Computed values

Task: estimate the HSE06 on r2SCAN+rVV10 geometries result for a free-standing (100) film of 5 cation layers cut from tetragonal (P42/nmc) HfO2 (indexed on a 3.6 × 3.6 × 5.2 Å cell, bare) (remark: not checked against measurements; the k-mesh can miss a band edge).
Answer: bulk-referenced electron affinity (average of the two surfaces) 0.59 eV

Task: estimate the HSE06 on r2SCAN+rVV10 geometries result for a freestanding (111)-oriented ZrO2 thin film 2 cation layers thick, cut from the ferroelectric orthorhombic Pca2_1 phase (polar axis c, with 1 × (F⁻ added on the positive face and O replaced by F on the negative face) per 46 Å² cell) (remark: not checked against measurements; the k-mesh can miss a band edge).
Answer: χ (bulk CBM, P⁺ surface) 3.05 eV and electron affinity E_vac − EC (bulk EC, surface with negative bound polarization charge) 2.42 eV